Simulation summary

- tetragonal Ca3Mg4La intermetallic (No. 123), neutral La-on-Mg antisite defect (La_{Mg}) (next to 4 Ca and 4 La), 32-atom supercell: r²SCAN+rVV10 density of states within about 0.4 eV of the Fermi level 0.865 states/eV per atom
- rhombohedral calcium silver germanide Ca4Ag3Ge (No. 166), neutral Ag monovacancy (V_{Ag}) (next to 6 Ag and 8 Ca), 32-atom supercell: r²SCAN+SOC density of states within about 0.4 eV of the Fermi level 0.405 states/eV per atom
- trigonal NbMo3Se4Te4 (No. 156): rVV10 density of states within about 0.4 eV of the Fermi level 0.360 states/eV per atom
- rhombohedral Y8GeAs4S3 (No. 166): r²SCAN+SOC density of states within about 0.4 eV of the Fermi level 0.223 states/eV per atom
- tetragonal Co3PtAl4 intermetallic (No. 123): r2SCAN density of states within about 0.4 eV of the Fermi level 0.452 states/eV per atom
- BaCuGe3 (I4mm): PBEsol+D3(BJ) density of states within about 0.4 eV of the Fermi level 0.283 states/eV per atom
- hexagonal terbium iridium boride TbIr3B2 (No. 191), C at the B position (C_{B}), substituted fraction x = 1/12: PBEsol density of states within about 0.4 eV of the Fermi level 1.289 states/eV per atom, spin polarisation near the Fermi level -74.06 %, net spin moment of the cell 36.18 μB, largest spin moment on one atom 5.897 μB
- hexagonal calcium tungsten nitride Ca3WN3 (No. 176): N12 density of states within about 0.4 eV of the Fermi level 0.474 states/eV per atom
- tetragonal CaPt7Sb2P2 (No. 139), Pb at the Sb position (Pb_{Sb}), substituted fraction x = 1/4: SCAN+rVV10 density of states within about 0.4 eV of the Fermi level 0.349 states/eV per atom
- tetragonal ZrAu intermetallic (No. 129), In at the Au position (In_{Au}), substituted fraction x = 1/16: AM05 density of states within about 0.4 eV of the Fermi level 0.545 states/eV per atom
- hexagonal scandium tin bismuth nitride Sc4SnBiN2 (No. 187), P at the N position (P_{N}), substituted fraction x = 1/8: PBEsol density of states within about 0.4 eV of the Fermi level 0.432 states/eV per atom
- monoclinic ZrMnIr intermetallic (No. 12), Re at the Mn position (Re_{Mn}), substituted fraction x = 1/12: r2SCAN density of states within about 0.4 eV of the Fermi level 0.764 states/eV per atom, spin polarisation near the Fermi level -0.49 %, net spin moment of the cell 1.77 μB, largest spin moment on one atom 3.100 μB
- monoclinic tantalum cobalt telluride TaCoTe2 (No. 14): r²SCAN+rVV10 density of states within about 0.4 eV of the Fermi level 0.644 states/eV per atom
- hexagonal NbNi17 intermetallic (No. 187), two solute atoms far from each other: r2SCAN density of states within about 0.4 eV of the Fermi level 1.280 states/eV per atom, spin polarisation near the Fermi level -68.83 %, net spin moment of the cell 17.68 μB, largest spin moment on one atom 0.719 μB
- monoclinic titanium rhodium aluminum carbide Ti7RhAl4C4 (No. 12), small pair separation: HSE06 density of states within about 0.4 eV of the Fermi level 0.283 states/eV per atom
- cubic Ca4CdAg3 intermetallic (No. 229): HSE06 density of states within about 0.4 eV of the Fermi level 0.611 states/eV per atom, highest zone-centre vibration of the computed cell 188.3 cm⁻¹, energy of mixing from CaAg and CaCd in the Pm-3m structure 15.40 meV/atom